Simulation summary

Compound; System; Method; Remark; LTC at room temperature with the defect modelled solely by its mass difference ΔM [W/m-K]
monoclinic gallium oxide; Pd atom occupying a Ga lattice site, octahedral Ga site, charge +1, no free-carrier scattering, 1e20 defects/cm³, averaged over directions; PBEsol (partly with r²SCAN force constants) + T-matrix and Boltzmann transport; the same calculation in r2SCAN missed its lab check on dopants that give free carriers; 16.5